DFT results

Q: What does PBEsol give for the (10-10) surface of MgPdO2 (space group R-3m) (4.4 Å film)?
A: The electronic DOS in a window of about ±0.2 eV centered on the Fermi energy is 0.700 states/eV per atom.

Task: estimate the PBE result for a (101) slab of tetragonal CuBi2 intermetallic (space group I4/mcm, No. 140) (4.4 Å film) (remark: doubtful).
Answer: electronic DOS in a window of about ±0.2 eV centered on the Fermi energy 0.279 states/eV per atom

Task: estimate the r²SCAN result for a (11-20) slab of hexagonal RuPt intermetallic (space group P-6m2, No. 187) (6.8 Å film).
Answer: electronic DOS in a window of about ±0.2 eV centered on the Fermi energy 1.428 states/eV per atom

Task: estimate the LDA result for a (11-20) slab of hexagonal titanium(II) sulfide (TiS) (space group P-6m2, No. 187) (6.4 Å film).
Answer: electronic DOS in a window of about ±0.2 eV centered on the Fermi energy 0.958 states/eV per atom

Q: What does PBE give for a (100) slab of B31 nickel monosilicide (10.3 Å film)?
A: The electronic DOS in a window of about ±0.2 eV centered on the Fermi energy is 0.417 states/eV per atom.

Task: estimate the WC result for the (11-20) surface of ZrWC2 (space group P-6m2) (6.1 Å film) (remark: doubtful).
Answer: electronic DOS in a window of about ±0.2 eV centered on the Fermi energy 0.360 states/eV per atom

Task: estimate the PW91 result for a sheet of VS2 (space group P-3m1) (3 layers).
Answer: electronic DOS in a window of about ±0.2 eV centered on the Fermi energy 0.686 states/eV per atom

Q: What does PBE+D3(BJ) give for a free-standing 2D crystal of monoclinic NbWN2Cl2 (space group Cm, No. 8) (1 layer)?
A: The electronic DOS in a window of about ±0.2 eV centered on the Fermi energy is 0.293 states/eV per atom.

Q: What does r²SCAN give for trigonal SnTaVS6 (tin tantalum vanadium sulfide) (space group P312, No. 149)?
A: The electronic DOS in a window of about ±0.2 eV centered on the Fermi energy is 0.361 states/eV per atom, the spin polarisation in the vicinity of the Fermi level is 43.92 % and the largest single-site spin moment (m_max) is 1.607 Bohr magnetons.

Q: What does PBE give for orthorhombic NiCuAl intermetallic (space group Imm2, No. 44)?
A: The electronic DOS in a window of about ±0.2 eV centered on the Fermi energy is 0.474 states/eV per atom, the mean Fermi velocity ⟨vF⟩ is 6.218 10⁵ m/s, the GH is 45.86 GPa, the Young's modulus E in the Hill approximation is 124.6 GPa, the Poisson's ratio from the Hill-averaged bulk and shear moduli is 0.359 and the polycrystalline longitudinal elastic wave velocity vl is 5.547 km/s.

Task: estimate the r²SCAN result for HfNiSi2 (space group Pmn21).
Answer: electronic DOS in a window of about ±0.2 eV centered on the Fermi energy 0.271 states/eV per atom

Q: What does PBEsol give for a (110) slab of tetragonal LaNiSi (lanthanum nickel silicide) (space group I41md, No. 109) (5.8 Å film)?
A: The electronic DOS in a window of about ±0.2 eV centered on the Fermi energy is 0.803 states/eV per atom.

Q: What does LDA give for a (10-10) slab of rhombohedral YTaC2 (yttrium tantalum carbide) (space group R-3m, No. 166) (5.6 Å film)?
A: The electronic DOS in a window of about ±0.2 eV centered on the Fermi energy is 0.620 states/eV per atom.

Q: What does PBE+D3(BJ) give for the (11-20) surface of Sn4C3Ge (space group R3m) (5.7 Å film) (remark: doubtful)?
A: The electronic DOS in a window of about ±0.2 eV centered on the Fermi energy is 0.190 states/eV per atom.

Task: estimate the LDA result for a (100) slab of orthorhombic tellurium (Te) (space group Cmmm, No. 65) (9.0 Å film) (remark: doubtful).
Answer: electronic DOS in a window of about ±0.2 eV centered on the Fermi energy 0.675 states/eV per atom

Task: estimate the PBEsol result for the (001) surface of NbS2 (space group I41/amd) (9.5 Å film) (remark: doubtful).
Answer: electronic DOS in a window of about ±0.2 eV centered on the Fermi energy 0.366 states/eV per atom